Simulation summary

Within DFT (r2SCAN), YZr2Rh in P4mm is found to have a c-axis resistivity scaling figure of merit (ρ_0λ) of 22.77 10⁻¹⁶ Ω m².
SrIn2 in I41/amd was studied in DFT (r2SCAN), where its c-axis resistivity scaling figure of merit (ρ_0λ) equals 30.78 10⁻¹⁶ Ω m².
Within DFT (PBEsol), As3Hf2Sn in P-4m2 (lattice fixed to that of Hf2GeAs3) (remark: doubtful) is found to have a c-axis resistivity scaling figure of merit (ρ_0λ) of 44.67 10⁻¹⁶ Ω m².
AgCu2Sn2 in P-6m2 (lattice fixed to that of PdCu2Sn2) was studied in DFT (r2SCAN), where its c-axis resistivity scaling figure of merit (ρ_0λ) equals 11.97 10⁻¹⁶ Ω m².
Hf2ZrCN2 in I4mm was studied in DFT (r2SCAN), where its c-axis resistivity scaling figure of merit (ρ_0λ) equals 17.80 10⁻¹⁶ Ω m².
Within DFT (r2SCAN), Ge2Ni2Y in I4/mmm is found to have a c-axis resistivity scaling figure of merit (ρ_0λ) of 9.783 10⁻¹⁶ Ω m².
Within DFT (r2SCAN), GaRhSr2 in R3m is found to have a c-axis resistivity scaling figure of merit (ρ_0λ) of 26.43 10⁻¹⁶ Ω m².
GaPdV2 in P4/mmm was studied in DFT (PBEsol), where its c-axis resistivity scaling figure of merit (ρ_0λ) equals 12.15 10⁻¹⁶ Ω m².
Within DFT (PBEsol), MgTi5 in P-6m2 is found to have a c-axis resistivity scaling figure of merit (ρ_0λ) of 53.03 10⁻¹⁶ Ω m².
Within DFT (r2SCAN), PdNiSi in P42/mmc is found to have a c-axis resistivity scaling figure of merit (ρ_0λ) of 6.624 10⁻¹⁶ Ω m².
BaCu3 in R-3m (lattice fixed to that of BaPt3) was studied in DFT (PBEsol), where its c-axis resistivity scaling figure of merit (ρ_0λ) equals 34.27 10⁻¹⁶ Ω m².
Ag2Si2Sr in I4/mmm was studied in DFT (PBEsol), where its c-axis resistivity scaling figure of merit (ρ_0λ) equals 12.56 10⁻¹⁶ Ω m².
PtRh in P4/mmm was studied in DFT (r2SCAN), where its c-axis resistivity scaling figure of merit (ρ_0λ) equals 3.213 10⁻¹⁶ Ω m².
Within DFT (r2SCAN), Au5Rb in P6/mmm is found to have a c-axis resistivity scaling figure of merit (ρ_0λ) of 14.41 10⁻¹⁶ Ω m².
Within DFT (PBEsol), SrMgZn4 in P6/mmm is found to have a c-axis resistivity scaling figure of merit (ρ_0λ) of 36.96 10⁻¹⁶ Ω m².
Ga3NiSr in I4mm was studied in DFT (r2SCAN), where its c-axis resistivity scaling figure of merit (ρ_0λ) equals 14.05 10⁻¹⁶ Ω m².
Ge2Sr in I4_1/amd was studied in DFT (r2SCAN), where its c-axis resistivity scaling figure of merit (ρ_0λ) equals 36.59 10⁻¹⁶ Ω m².
Within DFT (PBEsol), Sb2Ta in P4/nmm is found to have a c-axis resistivity scaling figure of merit (ρ_0λ) of 27.20 10⁻¹⁶ Ω m².
GaHf4Pd in I422 was studied in DFT (r2SCAN), where its c-axis resistivity scaling figure of merit (ρ_0λ) equals 10.58 10⁻¹⁶ Ω m².
Within DFT (r2SCAN), Ta3V2 in R-3m (lattice fixed to that of V2Mo3) is found to have a c-axis resistivity scaling figure of merit (ρ_0λ) of 5.351 10⁻¹⁶ Ω m².
CuIn3Ni in P3m1 (lattice fixed to that of PdNiIn3) was studied in DFT (r2SCAN), where its c-axis resistivity scaling figure of merit (ρ_0λ) equals 21.74 10⁻¹⁶ Ω m².
AuPtTi in P4/nmm was studied in DFT (r2SCAN), where its c-axis resistivity scaling figure of merit (ρ_0λ) equals 25.23 10⁻¹⁶ Ω m².
Au2Cd2La in I4/mmm (lattice fixed to that of LaAu2Ag2) was studied in DFT (PBEsol), where its c-axis resistivity scaling figure of merit (ρ_0λ) equals 14.12 10⁻¹⁶ Ω m².
Ru3Ta2Zr in P4/mmm was studied in DFT (PBEsol), where its c-axis resistivity scaling figure of merit (ρ_0λ) equals 7.494 10⁻¹⁶ Ω m².
AgPdZr4 in P4/mmm was studied in DFT (r2SCAN), where its c-axis resistivity scaling figure of merit (ρ_0λ) equals 29.14 10⁻¹⁶ Ω m².
Within DFT (r2SCAN), ScZn2 in P-3m1 is found to have a c-axis resistivity scaling figure of merit (ρ_0λ) of 9.988 10⁻¹⁶ Ω m².
Mg3Zr in P4/mmm was studied in DFT (r2SCAN), where its c-axis resistivity scaling figure of merit (ρ_0λ) equals 31.64 10⁻¹⁶ Ω m².
AlB2-type YB2 in P6/mmm was studied in r2SCAN+D3(BJ)-ATM, where its c-axis resistivity scaling figure of merit (ρ_0λ) equals 15.02 10⁻¹⁶ Ω m².
La2Mg3Sr in P4/mmm was studied in DFT (r2SCAN), where its c-axis resistivity scaling figure of merit (ρ_0λ) equals 29.47 10⁻¹⁶ Ω m².
Cu2Mo in P4/mmm was studied in DFT (PBEsol), where its c-axis resistivity scaling figure of merit (ρ_0λ) equals 5.777 10⁻¹⁶ Ω m².
AgCaSr2 in P4mm was studied in DFT (PBEsol), where its c-axis resistivity scaling figure of merit (ρ_0λ) equals 19.91 10⁻¹⁶ Ω m².
Within DFT (r2SCAN), AlLaPt2Ti in I-4m2 (lattice fixed to that of SrTiPt2Al) is found to have a c-axis resistivity scaling figure of merit (ρ_0λ) of 50.99 10⁻¹⁶ Ω m².